Computed values

r²SCAN+rVV10 gives Ca2GeBr6 (P-31m, trigonal) a theoretical monolayer band gap of 4.07 eV and a theoretical monolayer direct band gap of 4.14 eV.
DFT-HSE06 gives Li2OsBr6 (P-31m, trigonal) a theoretical monolayer band gap of 1.47 eV.
DFT-HSE06 gives PaICl (C2/m, monoclinic) a theoretical monolayer band gap of 0.31 eV.
r²SCAN+rVV10 predicts that Ni5AsTe2 (I4/mmm, tetragonal) has a theoretical monolayer band gap of 0.00 eV.
r²SCAN+rVV10 gives Hf3Te2 (I4/mmm, tetragonal) a theoretical monolayer band gap of 0.00 eV.
DFT-HSE06 predicts that B2S2O9 (C2, monoclinic) has a theoretical monolayer band gap of 9.27 eV.
DFT-HSE06 gives BeSnF4 (P2_1/m, monoclinic) a theoretical monolayer band gap of 5.84 eV.
r²SCAN+rVV10 gives C5H3CuIN3S (P2_1/c, monoclinic) a theoretical monolayer band gap of 1.46 eV and a theoretical Eg (monolayer, with SOC) of 1.45 eV.
r²SCAN+rVV10 predicts that C9H4FeN2O4 (P21/c) has a theoretical monolayer band gap of 1.09 eV and a theoretical monolayer direct band gap of 1.11 eV.
DFT-HSE06 predicts that C7H7LiO4 (P21/c) has a theoretical monolayer band gap of 4.39 eV.
DFT-HSE06 predicts that CaZnAsCl (R-3m, rhombohedral) has a theoretical monolayer band gap of 1.83 eV.
DFT-HSE06 predicts that AgTa2F12 (P-1, triclinic) has a theoretical monolayer band gap of 3.26 eV.
DFT-HSE06 predicts that GeSb2Se4 (R-3m, rhombohedral) has a theoretical monolayer band gap of 1.00 eV.
DFT-HSE06 gives SrSn2I6 (C2/m, monoclinic) a theoretical monolayer band gap of 2.99 eV.
r²SCAN+rVV10 predicts that Ba2Cd (I4/mmm, tetragonal) has a theoretical monolayer band gap of 0.00 eV.
DFT-HSE06 gives LaAt3 (Cmcm) a theoretical monolayer band gap of 2.58 eV.
DFT-HSE06 predicts that MoO2(TeO3) (P2_1/c, monoclinic) has a theoretical monolayer band gap of 3.89 eV.
r²SCAN+rVV10 gives CuTe2Br (P2_1/c, monoclinic) a theoretical monolayer band gap of 1.07 eV, a theoretical monolayer direct band gap of 1.31 eV and a theoretical Eg (monolayer, with SOC) of 1.04 eV.
DFT-HSE06 gives AlGeSe3 (P-31m) a theoretical monolayer band gap of 2.67 eV.
r²SCAN+rVV10 gives ordered Zr0.5Ti0.5Se2 (P2/m, monoclinic) a theoretical monolayer band gap of 0.17 eV and a theoretical monolayer direct band gap of 0.21 eV.
r²SCAN+rVV10 predicts that Ni2MnS6 (C2/m, monoclinic) has a theoretical monolayer band gap of 0.41 eV and a theoretical monolayer direct band gap of 0.42 eV.
r²SCAN+U+rVV10 gives V3Cl8 (C2/m, monoclinic) a theoretical monolayer band gap of 0.21 eV.
r²SCAN+rVV10 gives Mg2CdBr6 (P-31m, trigonal) a theoretical monolayer band gap of 4.60 eV and a theoretical monolayer direct band gap of 4.66 eV.
r²SCAN+rVV10 predicts that ZrSe2S (P21/m) has a theoretical monolayer band gap of 0.96 eV.
DFT-HSE06 predicts that CdC2H3PO3·H2O (Pmn2_1, orthorhombic) has a theoretical monolayer band gap of 5.80 eV.
r²SCAN+rVV10 predicts that lead iodide (R-3m, rhombohedral) has a theoretical monolayer band gap of 2.95 eV, a theoretical monolayer direct band gap of 3.29 eV and a theoretical Eg (monolayer, with SOC) of 2.12 eV.
DFT-HSE06 predicts that Mg2Al2Se3S2 (P-3m1, trigonal) has a theoretical monolayer band gap of 2.49 eV.
DFT-HSE06 gives InAlSe3 (Cmc2_1, orthorhombic) a theoretical monolayer band gap of 2.28 eV.
DFT-HSE06 gives Zn3Si4O10(OH)2 (P-1, triclinic) a theoretical monolayer band gap of 5.99 eV.
r²SCAN+rVV10 predicts that zirconium selenite (P-3m1, trigonal) has a theoretical monolayer band gap of 4.69 eV and a theoretical monolayer direct band gap of 4.78 eV.
DFT-HSE06 predicts that C6H6NO6PZn (P2_1/m, monoclinic) has a theoretical monolayer band gap of 4.05 eV.
DFT-HSE06 gives Bi2RhSe4Br (C2/m) a theoretical monolayer band gap of 1.84 eV.